First-principles data

[r2SCAN] Ca2Ge3Pt4Ti in P-4m2: unscreened free-electron (Drude) plasma energy = 2.94 eV, lowest bare plasma energy over all polarisations = 2.72 eV, lowest plasmon frequency = 15.05 eV, absorptance averaged over the solar spectrum in the opaque limit = 48 %, light transmittance τv of a 10 nm layer = 25 %, width of the hyperbolic frequency range = 0.00 eV
[r2SCAN] ThGaAl in P-6m2: unscreened free-electron (Drude) plasma energy = 2.10 eV, lowest bare plasma energy over all polarisations = 1.97 eV, lowest plasmon frequency = 14.26 eV, plasmonic quality factor −ε1/ε2 at 633 nm = 0.16, absorptance averaged over the solar spectrum in the opaque limit = 42 %, light transmittance τv of a 10 nm layer = 22 %